According to r2SCAN, ErNi4Ag (F-43m) (-0.5% biaxial strain in the (001) plane) (remark: doubtful) has a net magnetic moment of 0.7 μB/atom.